First-principles data

With HSE06 on r2SCAN geometries, we obtain for an In atom (bonded to 5 O; 3.33 Å from the defect) at an O vacancy holding one H (charge -1; as H on metal; the missing O was bonded to 2 In and 2 Ga; nearest metals Ga at 1.8 Å, In at 2.4 Å, Ga at 2.5 Å, In at 3.1 Å and In at 3.3 Å) in a-In–Ga–Zn–O with cation ratio In:Ga:Zn = 2:3:1 (remark: such values missed their lab check, which had only other elements; a learned potential made the glass; it may ionize in a larger cell; metals trap two of the electrons, and in HSE06 such forms are almost never as stable as charge +1) a ¹¹⁵In quadrupolar coupling constant C_Q of -276 MHz. Calculations on an In atom (bonded to 5 O at 2.05 to 2.34 Å) in amorphous indium zinc oxide with an atomic In:Zn ratio of 2:1 (melt-quench model no. 8, without defects) with HSE06 on r2SCAN geometries (remark: such values missed their lab check, which had only other elements; a learned potential made the glass) yield a ¹¹⁵In quadrupolar coupling constant C_Q of -260 MHz. Calculations on an In atom (bonded to 5 O at 2.02 to 2.36 Å) in amorphous indium zinc oxide with an atomic In:Zn ratio of 5:1 (melt-quench model no. 4, without defects) with r²SCAN (remark: such values missed their lab check, which had only other elements; a learned potential made the glass; the sign means little, as η is near 1) yield a ¹¹⁵In quadrupolar coupling constant C_Q of 325 MHz and an EFG asymmetry parameter η of 0.93. Calculations on an In atom (bonded to 5 O; 3.66 Å from the defect) at an O vacancy holding two H (charge 0; as two H on metals; the missing O was bonded to 3 In and 1 Ga; nearest metals In at 2.1 Å, Ga at 2.2 Å, In at 2.3 Å, In at 2.4 Å and In at 3.3 Å) in amorphous indium gallium oxide with an atomic In:Ga ratio of 3:1 with HSE06 on r2SCAN geometries (remark: such values missed their lab check, which had only other elements; a learned potential made the glass) yield a ¹¹⁵In quadrupolar coupling constant C_Q of 274 MHz. With LAK on r2SCAN geometries, we obtain for an In atom (bonded to 5 O; to 6 O without the defect; 3.87 Å from the defect) at an O vacancy holding one H (charge -1; as H on metal; the missing O was bonded to 1 In, 1 Ga and 2 Zn; nearest metals Ga at 1.8 Å, Zn at 2.1 Å, In at 2.4 Å, Zn at 2.7 Å and Ga at 3.2 Å) in a-In–Ga–Zn–O with cation ratio In:Ga:Zn = 3:2:1 (remark: such values missed their lab check, which had only other elements; a learned potential made the glass; it may ionize in a larger cell; metals trap two of the electrons, and in HSE06 such forms are almost never as stable as charge +1) a ¹¹⁵In quadrupolar coupling constant C_Q of 201 MHz. Calculations on an In atom (bonded to 5 O; 3.61 Å from the defect) at interstitial H (charge +1; as a hydroxyl; nearest metals Ga at 2.4 Å, Zn at 2.4 Å, Zn at 2.7 Å, In at 3.0 Å and In at 3.2 Å) in a-In–Ga–Zn–O with cation ratio In:Ga:Zn = 3:1:1 with LAK on r2SCAN geometries (remark: such values missed their lab check, which had only other elements; a learned potential made the glass) yield a ¹¹⁵In quadrupolar coupling constant C_Q of -323 MHz. With r²SCAN, we obtain for an In atom (bonded to 5 O; to 6 O without the defect; 2.39 Å from the defect) at an O vacancy (charge +2; the missing O was bonded to 4 In; nearest metals In at 2.1 Å, In at 2.4 Å, In at 2.4 Å, In at 2.7 Å and In at 3.6 Å) in a-In–Ga–Zn–O with cation ratio In:Ga:Zn = 10:1:1 (remark: such values missed their lab check, which had only other elements; a learned potential made the glass) a ¹¹⁵In quadrupolar coupling constant C_Q of -190 MHz and an EFG asymmetry parameter η of 0.81. Calculations on an In atom (bonded to 5 O at 2.08 to 2.21 Å) in amorphous In-Ga-Zn oxide (In:Ga:Zn = 2:1:3) (defect-free, quenched sample 7) with HSE06 on r2SCAN geometries (remark: such values missed their lab check, which had only other elements; a learned potential made the glass) yield a ¹¹⁵In quadrupolar coupling constant C_Q of 226 MHz.